Within r2SCAN+rVV10, an isolated W adatom on a 1T-PtS₂ monolayer (remark: this method missed its lab check on metal adatoms; one such structure, met by chance) is found to have a free-atom-referenced adsorption energy once the atom has entered or restructured the surface of -6.339 eV.

Within GGA-PBEsol, a single Mo adatom at a close-packed step of Nb(110) (remark: the same calculation in r2SCAN+rVV10 missed its lab check on metal adatoms; one such structure, met by chance) is found to have a free-atom-referenced adsorption energy once the atom has entered or restructured the surface of -6.650 eV.

an isolated Hf adatom on single-layer WSe₂ was studied in r2SCAN+rVV10 (remark: this method missed its lab check on metal adatoms; one such structure, met by chance), where its free-atom-referenced adsorption energy once the atom has entered or restructured the surface equals -4.189 eV.

an Ir adatom on Al(110) was studied in r2SCAN+rVV10 (remark: this method missed its lab check on metal adatoms; one such structure, met by chance), where its free-atom-referenced adsorption energy once the atom has entered or restructured the surface equals -9.233 eV.

Within r2SCAN+rVV10, a single Ni adatom on bare anatase TiO2(101) (remark: this method missed its lab check on metal adatoms; one such structure, met by chance) is found to have a free-atom-referenced adsorption energy once the atom has entered or restructured the surface of -3.341 eV.

a single Ir adatom at a B step (with a triangular microfacet), with Co in every second site of its edge, of Ir(111) was studied in GGA-PBEsol (remark: the same calculation in r2SCAN+rVV10 missed its lab check on metal adatoms; the added element's arrangement is assumed; one such structure, met by chance), where its free-atom-referenced adsorption energy once the atom has entered or restructured the surface equals -7.907 eV.

a single adatom of Zr at a step of type A (square microfacet) on Cu(111) was studied in r2SCAN+rVV10 (remark: this method missed its lab check on metal adatoms; one such structure, met by chance), where its free-atom-referenced adsorption energy once the atom has entered or restructured the surface equals -5.553 eV.

Within RPBE, a single Ir adatom at a B step (with a triangular microfacet) of fcc Co(111) (remark: the same calculation in r2SCAN+rVV10 missed its lab check on metal adatoms; one such structure, met by chance) is found to have a free-atom-referenced adsorption energy once the atom has entered or restructured the surface of -6.117 eV.

Within GGA-PBEsol, a lone Ru adatom on stepped Hf(0001) at the B step (triangular microfacet) (remark: the same calculation in r2SCAN+rVV10 missed its lab check on metal adatoms; one such structure, met by chance) is found to have a free-atom-referenced adsorption energy once the atom has entered or restructured the surface of -8.670 eV.